First-principles data

PdNi3(010) surface in C2/m, film thickness 5.2 Å by r²SCAN -> surface formation energy 2.14 J/m²
Sr3BiO6 in R-3 by optPBE-vdW -> D(E) averaged from about 0.4 eV below to about 0.4 eV above EF 1.163 states/eV per atom
LuAuSi in P-6m2, (11-20) surface, 4.3 Å film by BEEF-vdW (remark: doubtful) -> D(E) averaged from about 0.2 eV below to about 0.2 eV above EF 0.847 states/eV per atom
Hf2Mo3Cr in R-3m by r²SCAN -> D(E) averaged from about 0.4 eV below to about 0.4 eV above EF 0.579 states/eV per atom
Nb2Pd9Zn in P4/mmm, neutral Pd-on-Nb antisite, 24-atom host supercell, chemical potentials taken from the elemental phases by r²SCAN -> ΔEf 1.49 eV
IrRh5Pt4 in P4/mmm, Au substituting for Rh (site 1 of 3), 10% Au by r²SCAN -> D(E) averaged from about 0.4 eV below to about 0.4 eV above EF 1.429 states/eV per atom
Ta3W in R-3m, (0001) surface, 5.6 Å film by HSE -> theoretical E_gap 0.00 eV
Hf2Pt3(001) surface in I4/mmm, film thickness 14.6 Å by HSE (remark: doubtful) -> D(E) averaged from about 0.2 eV below to about 0.2 eV above EF 0.671 states/eV per atom
CaMnF5 in C2/c by TASK (remark: not the ground state) -> maximum local spin moment 3.847 μB
Ge2Si3 in Imma by WC -> theoretical maximum bandgap in the neighbourhood of the Fermi energy 0.303 eV, theoretical energy separation between the highest filled and lowest empty states 0.303 eV
Mg6GaSn in P4/mmm, neutral Mg vacancy (next to 4 Ga and 8 Mg), 32-atom cell, from the pure elements by HSE (remark: doubtful: it includes the strain energy of another functional's geometry) -> ΔEf 0.62 eV
ZrCoC(10-10) surface in P-62m, film thickness 20.6 Å by HSE12s -> total magnetic moment per atom 0.50 μ_B/atom
FeRh5Ga4(110) surface in P4/mmm, film thickness 6.3 Å by AM05 -> workfunction 4.64 eV
Sr8Si3GeO16 in P1 by MS0 -> theoretical E_gap 5.01 eV
LaAgGeTe3 in P21/m, Sb substituting for Te (next to 3 Ge and 2 La), 1 in 12 by r²SCAN -> theoretical maximum bandgap in the neighbourhood of the Fermi energy 0.775 eV, theoretical energy separation between the highest filled and lowest empty states 0.000 eV
Au6AgBi5In4 in Fmmm by r²SCAN -> D(E) averaged from about 0.4 eV below to about 0.4 eV above EF 0.358 states/eV per atom